Simulation summary

Within BLYP, LuBiH$_2$O$_2$S$_2$ in Pm is found to have a calculated direct band gap of 2.587 eV.
Within HSE06, ordered Ga$_{0.2}$Al$_{0.8}$As$_{0.4}$Sb$_{0.6}$ in I$\bar{4}$m2 (biaxially strained by -1% in the (001) plane) is found to have a calculated direct band gap of 1.676 eV, a strain-induced change in total energy of 1.775 meV per atom and a half-trace of the in-plane stress tensor (compression negative) of -1.020 GPa.
MgZnSn2P4O16 in C2/m (+1.5% biaxial strain in the (001) plane) was studied in HSE06, where its calculated direct band gap equals 4.822 eV.
Within HSE06, Cs2BaGe2Te4 in C2/m is found to have a calculated direct band gap of 1.182 eV.
Within HSE06, Mo$_2$FeTe$_4$ in P$\bar{1}$ (at the lattice parameters of Mo$_2$RuTe$_4$) is found to have a calculated direct band gap of 0.679 eV.
Within r²SCAN, Sc$_4$SiS$_4$ in Cc (at the lattice parameters of In$_4$SiS$_4$) (remark: doubtful: a control may not isolate what it is meant to, or may not be quite as described) is found to have a calculated direct band gap of 0.517 eV.
Within r²SCANh, ZnAl2O4 spinel in Fd-3m (+3.6% biaxial strain in the (111) plane, other dimensions held) is found to have a calculated direct band gap of 4.909 eV.
BeAg2TiTe4 in Ama2, orthorhombic was studied in HSE06, where its calculated direct band gap equals 1.174 eV.